First-principles data

r2SCAN+rVV10 gives a (203)-oriented surface of Li2MgSnSe4 in P21, No. 4 a surface energy per unit area of 0.45 J/m².

r2SCAN+rVV10 predicts that RhSbS in Pca21, No. 29 has a mean atomic volume of 18.5 Å³ per atom.

r2SCAN+rVV10 gives MgZrCl6 in P-31c a bulk modulus of 17 GPa.

DFT (r2SCAN) predicts that Zr6C5As2 in R-3m has a net magnetic moment μ of 0.00 μ_B/atom.

r2SCAN+rVV10 predicts that Ni3ZnC in Pm-3m, No. 221 has a formation energy of -0.05 eV per atom.

DFT (r2SCAN) gives the (012) surface of Ti2RuIr2GeSi in I212121 a surface energy per unit area of 2.14 J/m².

HSEsol predicts that Mg11Cd6Zn12SnSe30 in P1, No. 1 has a net magnetic moment μ of 0.00 μ_B/atom.

DFT (r2SCAN) gives YPdAu in I4mm, No. 107 a bulk modulus of 108 GPa.